Calculated properties

1. amorphous oxide with a metal composition of In:Ga:Zn = 1:3:2, Ga atom (bonded to 4 O; to 5 O without the defect; 2.20 Å from the defect) at an O vacancy holding one H (charge -1; as H on metal; the missing O was bonded to 3 Ga and 1 Zn; nearest metals Ga at 2.0 Å, Ga at 2.2 Å, Ga at 2.4 Å, Zn at 2.4 Å and Ga at 3.0 Å): r2SCAN (remark: such values missed their lab check; a learned potential made the glass; it may ionize in a larger cell; metals trap two of the electrons, and in HSE06 such forms are almost never as stable as charge +1; includes a lasting rearrangement of the glass) quadrupole interaction constant C_Q of the ⁷¹Ga nucleus 15.2 MHz, EFG asymmetry parameter η 0.38
2. amorphous oxide with a metal composition of In:Ga:Zn = 2:1:1, In atom (with a share of the trapped electrons; neighbours O at 2.11, 2.20, 2.23, 2.37 and 2.41 Å; nearest metal Ga at 2.87 Å; 1.83 Å from the defect) at an O vacancy (charge 0; the missing O was bonded to 1 In, 1 Ga and 1 Zn; nearest metals Ga at 1.4 Å, In at 1.8 Å, Zn at 2.0 Å, In at 3.6 Å and In at 3.8 Å): r2SCAN (remark: not checked against measurements; a learned potential made the glass; with the core hole its sign may differ) initial-state In 1s core-level shift (CLS) from the mean In binding energy in the defect-free film 0.06 eV, initial-state In 1s core-level binding energy shift relative to the same atom in the defect-free structure 0.57 eV
3. hydroxylated monoclinic ZrO2 (-111) surface with a bridging OH density of 4.5 nm⁻², reaction O-H* + MoO2Cl2 → O-MoOCl2(OH)*, 10 Pa gas pressure, 1.33 nm² cell: transition-state theory on optB88-vdW//r2SCAN+rVV10 (remark: r2SCAN+rVV10 missed its lab check on sticking probabilities; includes a rearrangement of the surface; the product can fall back, so it assumes a further step that takes 1 s; with estimated vibrations) log10 of net reaction events per site per second at 150 °C, disregarding competing reactions -1.4, log10 of net reaction events per site per second at 250 °C, disregarding competing reactions -1.1, log10 of net reaction events per site per second at 350 °C, disregarding competing reactions -1.1, log10 of net reaction events per site per second at 450 °C, disregarding competing reactions -1.0
4. freestanding (11-20)-oriented film of wurtzite GaN (P63mc, 10 cation layers thick), 3 H2O adsorbed on each surface per 29 Å² cell: r2SCAN+rVV10 (remark: the same calculation in HSE06 missed its lab check; some molecules are loosely bound and turn easily; sensitive to the arrangement of H; the k-mesh can miss a band edge) ionisation energy from the bulk band edge (face with the higher vacuum level) 5.88 eV, ionisation potential from the bulk valence band maximum at the lower-vacuum-level face 5.77 eV
5. gas-phase dissociation AuCl(CNMe) → Au(CNMe) + Cl, CNMe: methyl isocyanide: B2GP-PLYP-D3(BJ)//ωB97X-D3(BJ) (remark: not checked against measurements) bond dissociation energy at 0 K 4.79 eV
6. bare (001) surface of C54-TiSi2, surface Ti atom (bonded to 7 Si, and to Cl of the adsorbate; 0.1 Å above the adsorbate-free surface's top heavy atom) beside reacted HCl (split into Cl (on Ti) and H (on Si and Ti)), surface coverage 0.64 nm⁻²: r2SCAN on r2SCAN+rVV10 geometries (remark: the thin slab distorts; the surface is metastable, as it has a lower form; includes a rearrangement of the slab; other products may be lower) ground-state Bader charge of Ti 1.29 e, Bader charge on Ti in the core-hole state, including the charge of the hole 0.90 e
7. interstitial Mg in a-SiN:H with 20 at.% H, q = +2, E_F = E_g/2 above the VBM, average of the lowest-energy sites of all cells: DD-PBE0 on r2SCAN geometries (remark: not checked against measurements; the glass is a bond-switching model; the guest binds to a flaw of the glass in some cells) solution energy relative to an isolated Mg atom -1.61 eV
8. NH2NH(ads) on (CH3)3CN-precovered Mo(110) with a (CH3)3CN areal density of 2.9 × 10^14 cm⁻², in-plane cell area 1.75 nm²: r2SCAN+rVV10//rev-vdW-DF2 (remark: the same calculation in rev-vdW-DF2 missed its lab check on clean surfaces; the clean surface's cell may differ in width) ΔΔE_ads vs. clean surface (positive = weaker binding) 0.42 eV
9. amorphous SiO2 with a methylated surface, used as a model of SiOCH, having 2.8 Si-CH3 and 1.4 OH per square nanometer, phenylphosphonic acid adsorbed, A = 1.45 nm² per cell: r2SCAN+rVV10 (remark: one patch of a glass that a learned potential made; the slab may have a lower form) d_min(O_molecule–H_surface) 1.72 Å, d_min(H_molecule–O_surface) 1.80 Å, net charge of the adsorbed molecule by Bader charge analysis -0.01 e
10. a-InGaZnO4 cooled at a rate of 3 × 10¹² K/s, O atom (bonded to 1 Ga and 3 Zn at 1.85 to 2.09 Å), defect-free, melt-quenched sample 4: HSE06 on r2SCAN geometries (remark: such values missed their lab check; a learned potential made the glass) ¹⁷O C_Q -3.24 MHz
11. gas-phase dissociative electron attachment e⁻ + SH(OMe) → S(OMe) + H⁻: PBE0-D3(BJ)//ωB97X-D3(BJ) (remark: not checked against measurements) thermodynamic energy threshold E_thr at 0 K 2.56 eV
12. gas-phase reaction Ru(CO)4(NH3) → Ru(CO)3(NH3) + CO: r2SCAN-D4//PBE0-D3(BJ) (remark: this method missed its lab check) bond dissociation energy at 298 K (as an enthalpy) 131.3 kJ/mol
13. gaseous MgF: PBE0-D3(BJ) permanent electric dipole moment 3.24 D, E_HOMO -5.75 eV, calculated ε_LUMO − ε_HOMO 3.11 eV, zero-point correction 4.2 kJ/mol, S°(298 K) 221 J/(mol K), wavenumber of the strongest IR-active mode in the harmonic approximation 695 cm-1
14. HfZrO4 (HZO) in Pc, Pt replacing Hf (Pt_Hf), net spin moment: 1 μB for charge -3, 0 μB for charge -4: HISS (remark: it has rearranged away from the named sites; one charge is never the lowest (negative U)) generalised configuration coordinate offset ΔQ between the -3 and -4 charge states 12.95 amu^½ Å, maximum ionic displacement between the -3 and -4 charge states 0.84 Å
15. amorphous oxide with a metal composition of In:Ga:Zn = 1:1:4, In atom (neighbours O at 2.10, 2.12, 2.14, 2.24, 2.46 and 2.50 Å; nearest metal Zn at 3.05 Å; 4.4 Å from the defect) at an O vacancy (charge +1; the missing O was bonded to 1 In and 2 Zn; nearest metals Zn at 1.6 Å, Zn at 1.7 Å, Zn at 2.7 Å, In at 3.0 Å and In at 3.1 Å): HSE06 on r2SCAN geometries (remark: not checked against measurements; a learned potential made the glass; it may ionize in a larger cell; this method's Ga and In couplings were 30 to 70% too small in two measured radicals; the isotropic part lacks core polarization; this form is never the stable one in HSE06) A_iso(¹¹⁵In) 39.8 MHz, smallest-magnitude principal value of the ¹¹⁵In hyperfine tensor 38.7 MHz, second-strongest principal hyperfine coupling to the indium-115 nucleus 39.2 MHz, principal ¹¹⁵In hyperfine coupling constant of greatest magnitude 41.4 MHz
16. SiI3CH3* → SiI2CH3* + I* on the Si-terminated tetragonal MoSi2(112) surface: RPBE//rev-vdW-DF2 (remark: the reactant is unbound in this method, so this means little) activation energy (E_a) relative to the adsorbed reactant state 0.35 eV
17. Cu (copper) in Fm-3m, He trapped at a vacancy, He adjacent to 12 Cu: RPBE on rescaled r2SCAN geometries (remark: not checked against measurements) E_b of interstitial He to the vacancy (no ZPE, E_b > 0 for attraction) 2.45 eV, zero-point-corrected vacancy binding energy E_bind of interstitial He (ZPE from r2SCAN, positive when binding is favorable) 2.46 eV
18. monoclinic HfO2 in P21/c, interstitial Ag, in its lowest form at each charge: DD-r2SCAN (remark: not checked against measurements) lowest principal value of the elastic dipole tensor for q = +3, E_F = E_VBM (positive = expansive) 7.7 eV, intermediate principal double-force moment of the defect (elastic dipole, positive = expansive), charge +3, Fermi level at the top of the valence band 16.9 eV, most positive principal value of the elastic dipole tensor for charge state +3, Fermi level pinned at the VBM (positive for an expansive defect) 22.7 eV
19. EtOH adsorbed on fluorinated rutile SnO2(110), with 4.7 terminal F and 4.7 bridging F per nm², not dissociated, surface concentration 0.78E14 cm-2: rev-vdW-DF2//r2SCAN+rVV10 (remark: not checked against measurements; depends on the slab's thickness) binding energy to the surface (negative if bound) -0.76 eV
20. C adatom on Ni/Si-terminated NiSi(111) at an initial Si adatom coverage of 13.0 nm⁻², in-plane cell area 1.16 nm²: rev-vdW-DF2 (remark: this method missed its lab check on clean surfaces; the surface itself rearranges) formation energy w.r.t. CH4(g) + H2(g) 2.38 eV, ΔΔE_ads vs. clean surface (positive = weaker binding) 0.42 eV
21. decomposition AlClF2* → AlF2* + Cl* over Al-terminated γ-TiAl(110): rev-vdW-DF2 length of the breaking Al-Cl bond in the transition state 3.05 Å, imaginary frequency of the transition state (magnitude, rigid slab) 80 cm-1, net Bader charge of the adsorbate at the transition state -1.46 e, ZPE correction to the forward barrier -0.02 eV
22. decomposition of surface-bound CH3CH2OH to surface-bound CH2CH2OH and H on Rh(111) with 6.0 coadsorbed Cl atoms per nm², in-plane cell area 1.01 nm²: r2SCAN+rVV10//rev-vdW-DF2 (remark: the same calculation in rev-vdW-DF2 missed its lab check on clean surfaces' barriers; the slab's lower magnetic state isn't used) activation energy (E_a) relative to the adsorbed reactant state 0.83 eV, transition-state energy relative to the separately adsorbed products 0.54 eV, change in transition-state energy from the clean surface, with both energies relative to the gas 0.13 eV
23. gas-phase reaction GeF4(thf) → GeF4 + THF, thf: tetrahydrofuran: a collision-limit estimate on PBE0-D3(BJ) (remark: not checked against measurements; at the collision or kT/h limit) upper-limit estimate of log10(k_∞ / s⁻¹) at T = 300 °C 13.1
24. pyrrole adsorbed on TiN(111), with a full layer of O in the places of the next N, and H on one O in three, not dissociated, surface concentration 1.08E14 cm-2: r2SCAN+rVV10 (remark: an idealized termination) surface deformation energy 0.03 eV, ΔE_def of the adsorbate 0.04 eV, interaction energy of the strained adsorbate and surface in the distortion/interaction analysis -0.74 eV, nonlocal correlation contribution to the adsorption energy (dispersion) -0.30 eV
25. single gas-phase pair of neutral Na and I atoms, state: lowest found, energy reference: free atoms: scalar-relativistic CCSD(T) (remark: not checked against measurements) interaction energy at a separation of 0.2 Å 10342.4 eV, interaction energy at a separation of 0.25 Å 6377.9 eV, interaction energy at a separation of 0.3 Å 4240.2 eV, interaction energy at a separation of 0.35 Å 2961.7 eV, interaction energy at a separation of 0.4 Å 2106.4 eV, interaction energy at a separation of 0.5 Å 1125.2 eV
26. Σ43 (335)[1-10] symmetric tilt grain boundary in diamond-cubic C: HSE06 (remark: from thin grains and few k-points, so it can be tenths of an eV off) calculated Eg 5.16 eV, position of the highest occupied level relative to the bulk valence band edge -0.28 eV, lowest empty level relative to the bulk CBM -0.48 eV
27. the gas-phase dissociative ionization e⁻ + SiH2MeCl → SiH2Cl + CH3⁺ + 2 e⁻: PBE0-D3(BJ)//ωB97X-D3(BJ) (remark: not checked against measurements) thermodynamic energy threshold E_thr at 0 K 13.74 eV
28. gaseous [Al(NMe2)3]2, name: tris(dimethylamido)aluminium dimer: ωB97X-D3(BJ) distance between the Al atoms 2.775 Å, Al-N distance (min.) 1.800 Å
29. the gas-phase reaction Sc(OMe)3 → Sc(OMe)2 + OMe: PBE0-D3(BJ) R(Sc-O_LG) in the reactant, LG = leaving group 1.870 Å, sum of Wiberg-Mayer bond orders to the leaving ligand 0.89, compliance-based force constant of the bond that breaks 346 N/m, Bader fragment charge of the leaving ligand before dissociation -0.70 e, electronic dissociation energy with fragments kept at their geometries in the reactant 473 kJ/mol
30. Si–O bond cleavage in SiF3-OSiH3 (SiO2 cluster model) by HO2⁻ in aqueous solution with the anion's O–O bond left intact, with 3 extra explicit water molecules and 1 M etchant, via an associative route: r2SCAN-D4/SMD//B3LYP-D4 (remark: this method missed its lab check; in ωB97M-V/SMD it lies below a neighboring minimum, so is no barrier from that side) relative free energy ΔG of the Si–O bond-breaking transition state TS5 at 25 °C (separated reactants taken as zero) -26.9 kJ/mol
31. δ-ZnCl2(100), reaction Zn* + 2 Cl* + PMe3(g) → Zn vacancy + ZnCl2(PMe3)(g) at a top Zn atom (originally bonded to 4 Cl), 1.82 nm² cell: HSE06-D3(BJ)//r2SCAN+rVV10 (remark: not checked against measurements) ΔE_rxn per atom removed (overall reaction) 1.48 eV
32. SiH2I2 adsorbed on bare RuAl(110), coverage 1.00 per nm², intact: r2SCAN+rVV10 (remark: this method missed its lab check; at best metastable, as a reacted form is lower in r2SCAN+rVV10) binding energy to the surface (negative if bound) -1.69 eV